DFT results

When the arsenic vacancy with an added fluorine atom near the interface of Al2O3 deposited on cation-terminated In0.5Ga0.5As(001) (2.0 Å into the In0.5Ga0.5As from interface 1, the upper cation-terminated (001) face of In0.5Ga0.5As against Al2O3) is calculated with DFT (r2SCAN) (remark: one site in one model; a metastable level in HSE06; its depth differs with its charge; the same calculation in HSE06 missed its lab check), the transition level above valence band of In0.5Ga0.5As (+2/+1) is 0.12 eV.